Calculated properties

We ran BEEF-vdW on In7P2As2Sb3 (space group R3m) and found that its theoretical band gap is 0.0 eV.
We ran rVV10 on YHBrI (space group No. 186) (uniaxially strained by +2% along [0001], zero transverse strain) and found that its theoretical band gap is 3.0 eV.
When ordered Cd₀.₆Zn₀.₄S₀.₈Se₀.₂ (space group No. 160) is calculated with DFT-PBEsol, the electron effective mass is 0.11 m_e.
When Mg₂PbGePAs₃ (space group No. 1) is calculated with PET-OMAD-S (machine-learned potential), the lowest optical phonon at the zone centre (negative if imaginary) is 49.70 cm⁻¹.
We ran DFT (LDA) on Pt₃TeS₂Se₃ (space group No. 8) (-2% axial strain in the [010] direction) and found that its theoretical band gap is 0.0 eV.
When BaInSi₂Ge (space group No. 44) (in the BaInGa₂Ge lattice) is calculated with DFT-r2SCAN, the density of states within about 0.2 eV of the Fermi level is 0.440 states/eV per atom, the Drude plasma energy (mean over directions) is 4.220 eV and the resistivity times mean free path, ρλ (mean over directions) is 17.80 10⁻¹⁶ Ω m².
When Ag2MgHgF6 (space group R-3) is calculated with DD-PBE0, the theoretical smallest direct gap is 4.753 eV.
When MgTe (magnesium telluride) (space group No. 136) (under 1.5 GPa pressure) is calculated with DFT-r2SCAN (remark: without LO-TO splitting), the highest zone-center phonon is 286 cm-1.
We ran DFT-r2SCAN on Sr₃Ca₃GeO₈ (space group No. 12) (biaxially strained by -1.5% in the (001) plane) and found that its volume is 15 Å³/atom.
When ordered CsSnCl₂.₅I₀.₅ (space group No. 38) (biaxially strained by +1% in the (001) plane) is calculated with MACE-MPA-0 (machine-learned potential), the energy relative to the unstrained cell is 1.006 meV/atom and the mean in-plane stress, positive in tension is 0.404 GPa.
When AlVO₄ (aluminum vanadate) (space group No. 216) is calculated with PBEsol+U, the electron effective mass is 3.32 m_e.
We ran DFT-r2SCAN on La2PdSi3 (space group Pmm2) (+2% biaxial strain in the (001) plane) and found that its lowest optical phonon at the zone centre (negative if imaginary) is 82.39 cm⁻¹.